Crystal & Space group & Case & observed & Functional & Remark & Valence band maximum below the vacuum level [eV] \\
\hline
ordered AlTe0.5Se0.25S0.25 & - & ultrathin sheet & - & LDA & doubtful & 5.2 \\
trigonal HfPt2S6 & P-31m & ultrathin sheet, number of layers: 2 & - & rVV10 & - & 6.2 \\
orthorhombic Li4AlTaO6(010) slab & Amm2 & 15.5 Å slab & - & PBEsol & - & 5.1 \\
BaSeS & Cc & (010) surface, 9.6 Å film & - & HSE06@PBE & - & 4.9 \\
alpha-quartz SiO2 & P3221 & (0001) surface, 7.3 Å film & SiO2 (amorphous): ionisation energy 9.4 eV & HSE06@PBE & - & 9.9 \\
ScSbS3 & - & ultrathin sheet & - & PBEsol & doubtful & 6.6 \\
trigonal InGaNAs(11-20) slab & P3m1 & 7.1 Å slab & - & LDA & - & 4.8 \\
orthorhombic TaVO5(100) slab & Pmn21 & 9.4 Å slab & - & PBE & - & 6.6 \\
orthorhombic ordered Cs0.5Rb0.5O(100) slab & Imm2 & 10.5 Å slab & - & TPSS & - & 1.9 \\
Na3As-type trisodium phosphide(0001) slab & - & 4.4 Å slab & - & r2SCAN & - & 2.6 \\
rhombohedral GaInO3(0001) slab & R-3 & 14.1 Å slab & - & PBEsol & - & 6.2 \\
tetragonal InAl2As3(100) slab & I-4m2 & 4.1 Å slab & - & HSE06@PBE & - & 5.7 \\
rhombohedral ScAgS2(11-20) slab & R3m & 3.7 Å slab & - & PBE & - & 5.9 \\
aluminium arsenide (AlAs) & - & (110) face, 4.1 Å slab & AlAs (F-43m): ionisation energy 6 eV & PBEsol & - & 5.7 \\
hexagonal Y2ScAlO6(11-20) slab & P-6m2 & 3.5 Å slab & - & WC & - & 5.8 \\
trigonal TlGaPAs(11-20) slab & P3m1 & 10.2 Å slab & - & PBE & - & 4.8 \\
MgCdS2 & R3m & (11-20) surface, 4.1 Å film & - & vdW-DF & - & 6.3 \\
tetragonal yttrium oxide fluoride(100) slab & - & 9.5 Å slab & - & LDA & - & 5.2 \\
YSc4N5 & C2/m & (100) surface, 14.1 Å film & - & rev-vdW-DF2 & - & 4.1 \\
clinopyroxene magnesium metagermanate(001) slab & - & 10.2 Å slab & - & HSE06 & - & 7.5 \\
cubic potassium hydride (KH) & Fm-3m & (001) face, 16.8 Å slab & - & HSE06 & - & 4.6 \\
orthorhombic ordered W0.5Mo0.5Se2 & Pmmn & ultrathin sheet, number of layers: 3 & - & PBE & - & 4.9 \\
rhombohedral ordered In0.6Ga0.2Al0.2P(11-20) slab & R3m & 6.1 Å slab & - & PBEsol & - & 5.4 \\
BiIn2SbTe6 & - & ultrathin sheet & - & PBE & doubtful & 5.1 \\
zinc-blende aluminium nitride(110) slab & - & 14.0 Å slab & AlN (P63mc): ionisation energy 9.5 eV (air-exposed epitaxial film, unchanged after sputter and anneal, synchrotron ARUPS) & PBE0@PBE & - & 7.0 \\
monoclinic ordered Ge0.8Si0.2(100) slab & C2/m & film thickness: 17.4 Å, termination: H & - & PBE & - & 4.5 \\
zinc-blende BP & F-43m & (110) surface, 16.1 Å film & - & PBEsol & - & 5.5 \\
rucklidgeite (PbBi2Te4) & R-3m & sheet, 1 layer & - & LDA & - & 5.5 \\
Li2FeCoO4 & C2/m & (010) surface, 5.6 Å film & - & PBE+U & doubtful & 4.5 \\
rhombohedral ordered Sn0.5Ge0.5S0.5Te0.5(11-20) slab & R3m & 6.2 Å slab & - & PBEsol & - & 4.5 \\
monoclinic SnPtS2Se2 & Pm & ultrathin sheet, number of layers: 3 & - & HSE06 & doubtful & 6.5 \\
indium(III) nitride (InN) & - & (11-20) face, 3.6 Å slab & - & PBE & - & 5.4 \\